r2SCAN+rVV10 predicts that Zn0.35In0.33Ga0.32O1.32 glass (remark: a learned potential made the glass) has a density (d) of 5.889 g cm⁻³, a Young's modulus E of 102 GPa, a mean number of nearest neighbours around a cation of 4.75, a bond length averaged over all bonds of 2.022 Å and a formation energy per atom of -1.78 eV/atom.

r2SCAN with HSE06's shift gives Ge0.24As0.3Se0.2S0.26 glass (remark: a learned potential made the glass; this method failed a lab check: Tauc gap, between like materials) a computed optical band gap Eg from the Tauc plot of 1.39 eV.

r2SCAN with HSE06's shift gives Ta0.4Ba0.31Ti0.17Ge0.12O1.89 glass (remark: a learned potential made the glass) a computed optical band gap Eg from the Tauc plot of 4.63 eV and a refractive index n at λ = 633 nm of 1.968.

r2SCAN+rVV10 gives SiYAlOxNy glass (Si:Y:Al = 70:24:6, O:N = 50:50) (remark: a learned potential made the glass) a density (d) of 3.469 g cm⁻³, a Young's modulus E of 141 GPa, a mean number of nearest neighbours around a cation of 4.57, a bond length averaged over all bonds of 1.931 Å and a formation energy per atom of -2.20 eV/atom.

r2SCAN+rVV10 gives Ge0.31Se0.57S0.12 glass (remark: a learned potential made the glass) a density (d) of 3.889 g cm⁻³, a Young's modulus E of 16.2 GPa, a mean coordination number ⟨r⟩ of 2.62, a bond length averaged over all bonds of 2.352 Å and a formation energy per atom of -0.202 eV/atom.

r2SCAN+rVV10 predicts that Sn0.12Ge0.29Si0.09Te0.5 glass (remark: a learned potential made the glass) has a density (d) of 5.355 g cm⁻³, a Young's modulus E of 27.1 GPa, a mean coordination number ⟨r⟩ of 3.03, a bond length averaged over all bonds of 2.720 Å and a formation energy per atom of 0.00844 eV/atom.

r2SCAN with HSE06's shift predicts that Ge0.26As0.05Sb0.13Se0.56 glass (remark: a learned potential made the glass) has a refractive index n at λ = 1550 nm of 3.069.

r2SCAN predicts that In0.12Si0.2Te0.68 glass (remark: a learned potential made the glass) has an ε(0) of 16.1.

r2SCAN+rVV10 predicts that Zn0.49In0.24Sn0.14Ga0.13O1.325 glass (remark: a learned potential made the glass) has a density (d) of 6.045 g cm⁻³, a Young's modulus E of 109 GPa, a mean number of nearest neighbours around a cation of 4.82, a bond length averaged over all bonds of 2.038 Å and a formation energy per atom of -1.71 eV/atom.

r2SCAN predicts that Sb0.31Se0.63S0.06 glass (remark: a learned potential made the glass) has an ε(0) of 22.8.

r2SCAN+rVV10 predicts that Al0.55Ba0.25Zr0.2O1.475 glass (remark: a learned potential made the glass) has a density (d) of 4.183 g cm⁻³, a Young's modulus E of 81.6 GPa, a mean number of nearest neighbours around a cation of 5.28, a bond length averaged over all bonds of 2.204 Å and a formation energy per atom of -3.33 eV/atom.

r2SCAN predicts that Hf0.5Ti0.3Y0.2O1.9 glass (remark: a learned potential made the glass) has an ε(0) of 20.3.

r2SCAN predicts that glassy Fe0.62Co0.24P0.14 (remark: a learned potential made the glass) has a density (d) of 7.543 g cm⁻³, a mean coordination number ⟨r⟩ of 12.5, a bond length averaged over all bonds of 2.562 Å and a formation energy per atom of -0.0667 eV/atom.

r2SCAN+rVV10 gives As0.17Te0.62Se0.21 glass (remark: a learned potential made the glass) a density (d) of 5.309 g cm⁻³, a Young's modulus E of 17.8 GPa, a mean coordination number ⟨r⟩ of 2.30, a bond length averaged over all bonds of 2.675 Å and a formation energy per atom of 0.0887 eV/atom.

r2SCAN with HSE06's shift predicts that Si–N glass (95 at.% Si and 5 at.% N, density 2.297 g/cm³) (remark: a learned potential made the glass; this method failed a lab check: refractive index) has a refractive index n at λ = 633 nm of 4.263.

r2SCAN with HSE06's shift gives non-crystalline Sr-doped HfO$_{2}$ (24 cation % Sr) (remark: a learned potential made the glass) a computed optical band gap Eg from the Tauc plot of 5.56 eV and a refractive index n at λ = 633 nm of 1.987.